Within RPBE//rev-vdW-DF2, the reaction CH3CH(CH3)NCHC* → CH3C(CH3)NCHC* + H* on Si-terminated CoSi2(111) is found to have an activation barrier relative to the adsorbed reactant of 1.47 eV.